| compound | case | functional | remark | result |
|---|---|---|---|---|
| HfO₂(-111) (monoclinic, hydroxylated, 2.3 terminal OH nm⁻² + 2.3 bridging OH nm⁻²) | C atom (bonded to 3 H and C; one of 4 alike) of intact adsorbed SiH3(NiPr2), areal coverage of 0.76 per square nanometer | HSE06 ΔSCF on r²SCAN+rVV10 geometries | its lab check passed, but had no case like this | C 1s core-level binding energy (CLBE, from the surface's pre-adsorption vacuum level, aligned to one measured peak) 289.56 eV |
| clean Si(100) surface with the p(2×2) buckled-dimer reconstruction | one impact of a neutral 50 eV Ar atom, incident at 30° from the normal, on a line that passes 0.40 Å from Si 0.7 Å below the top and 1.33 Å from Si 1.4 Å below the top, slab at 0 K, depths below the host's highest atom, negative above it | r²SCAN molecular dynamics | one trajectory, not a mean | slab kinetic energy at 0.8 fs 0.00 eV; slab kinetic energy at 5 fs 0.00 eV; slab kinetic energy at 9.2 fs 0.00 eV; slab kinetic energy at 13.4 fs 0.00 eV; slab kinetic energy at 17.6 fs 0.03 eV; slab kinetic energy at 22.2 fs 2.96 eV |